First-principles data

When the (10-10) surface of zinc oxide (slab thickness = 11.4 Å) is calculated with DFT-PBEsol (remark: doubtful: it includes the strain energy of another functional's geometry), the E_surf is 0.94 J/m^2. When pyrite cobalt disulfide is calculated with DFT-PBE, the magnetic moment per atom is 0.30 μB per atom. Experimentally, it has a saturation moment per atom of 0.3 μB (pyrite). When orthorhombic Cd2F6Hg [Immm] is calculated with PET-MAD-S 1.6 (machine-learned potential), the G_VRH is 30.99 GPa, the VRH Young's modulus is 84.91 GPa, the Poisson's ratio ν_H in the Hill approximation is 0.370, the isotropic aggregate V_P is 4.496 km/s, the transverse acoustic velocity v_T in polycrystalline form is 2.043 km/s and the Debye temperature from elastic wave velocities is 288.7 K. We ran PET-OMat-S (machine-learned potential) on the (010) surface of orthorhombic MoTi [Cmme] (slab thickness = 6.8 Å) and found that its E_surf is 2.10 J/m^2. We ran DFT-PBEsol on a neutral Zn-on-In antisite defect (ZnIn) in rhombohedral InO4ScZn [R3m] (28-atom supercell) and found that its calculated widest gap in the density of states around E_F is 1.891 eV and its calculated energy gap between occupied and unoccupied states is 0.000 eV. We ran PET-MAD-S 1.6 (machine-learned potential) on the (001) surface of beta-ruthenium tetraphosphide (slab thickness = 11.7 Å) and found that its E_surf is 1.48 J/m^2. We ran PBE+D3 on the (001) surface of alpha-cristobalite SiO2 [P41212] (5.3 Å film) (remark: doubtful: it includes the strain energy of another functional's geometry) and found that its E_surf is 1.97 J/m^2. Experiment gives SiO2 (amorphous) a mean surface energy of 0.259 J/m² (296 K, heat of solution). When the (010) surface of orthorhombic nickel monosilicide [Pmmn] (slab thickness = 9.8 Å) is calculated with DFT-r2SCAN, the average nearest-neighbour interatomic distance is 2.305 Å, the distance between the top and bottom atomic planes of the slab is 8.152 Å and the min. internuclear distance is 2.263 Å.